DFT results

According to r2SCAN, an O atom (bonded to 1 In and 2 Zn; 3.08 Å from the defect) at an O vacancy holding one H (charge -1; as H on metal; the missing O was bonded to 1 In and 2 Ga; nearest metals Ga at 1.6 Å, Ga at 1.8 Å, In at 2.3 Å, Zn at 3.2 Å and Zn at 3.2 Å) in low-density a-InGaZnO4 (ρ = 4.75 g/cm³) (remark: not checked against measurements; a learned potential made the glass; metals trap two of the electrons, and in HSE06 such forms are almost never as stable as charge +1; without the cell's charged background, about 0.2 eV higher per unit of positive charge; with the core hole its sign may differ) has an O 1s BE shift (initial state only) vs. mean O BE of the defect-free film of -0.39 eV and an initial-state oxygen 1s core-electron binding energy minus that of the same atom without the defect of -0.02 eV.